DFT results

amorphous ternary oxide containing indium and zinc in a mole ratio of 5 to 1, In atom (bonded to 6 O; 3.15 Å from the defect) at interstitial H (charge -1; as H on metal; nearest metals In at 1.8 Å, Zn at 1.9 Å, In at 2.8 Å, Zn at 2.9 Å and In at 2.9 Å) by r2SCAN meta-GGA (remark: not checked against measurements; a learned potential made the glass; usually not the lowest form at this charge; without the cell's charged background, about 0.2 eV higher per unit of positive charge; with the core hole its sign may differ) => initial-state indium 1s core-electron binding energy minus its mean value in the film without defects -0.17 eV, initial-state In 1s core-level binding energy shift relative to the same atom in the defect-free structure -0.12 eV
amorphous ternary oxide containing indium and gallium in a mole ratio of 2 to 1, In atom (bonded to 5 O; 3.74 Å from the defect) (the lower in shift of 2 such) at an O vacancy holding two H (charge 0; as two H on metals; the missing O was bonded to 2 In and 1 Ga; nearest metals Ga at 1.9 Å, In at 2.0 Å, In at 2.1 Å, In at 3.4 Å and In at 3.8 Å) by r2SCAN meta-GGA (remark: not checked against measurements; a learned potential made the glass; the structure isn't a minimum in HSE06; includes a lasting rearrangement of the glass; with the core hole its sign may differ) => initial-state indium 1s core-electron binding energy minus its mean value in the film without defects 0.07 eV, initial-state In 1s core-level binding energy shift relative to the same atom in the defect-free structure 0.06 eV
amorphous ternary oxide containing indium and gallium in a mole ratio of 3 to 1, In atom (bonded to 6 O; 2.92 Å from the defect) at interstitial H (charge -1; as H on metal; nearest metals In at 1.8 Å, Ga at 2.1 Å, In at 2.7 Å, In at 2.9 Å and In at 3.3 Å) by r2SCAN meta-GGA (remark: not checked against measurements; a learned potential made the glass; usually not the lowest form at this charge; without the cell's charged background, about 0.2 eV higher per unit of positive charge; with the core hole its sign may differ) => initial-state indium 1s core-electron binding energy minus its mean value in the film without defects 0.27 eV, initial-state In 1s core-level binding energy shift relative to the same atom in the defect-free structure -0.09 eV